Ti(cyclo[CCHCHCHCH]) adsorbed on Si-terminated C54-TiSi2(111) precovered with 8.8 Si per nm², 1.36 nm² cell
functional: rev-vdW-DF2
shortest interfacial Ti–Si bond, adsorbate Ti to surface Si: 2.45 Å
shortest Ti-Ti bond length at the adsorbate/surface interface: 3.10 Å
shortest interfacial C–Si bond, adsorbate C to surface Si: 1.87 Å
longest Ti-C bond length in the adsorbate: 2.39 Å
d_max(C-C) within the adsorbate: 1.44 Å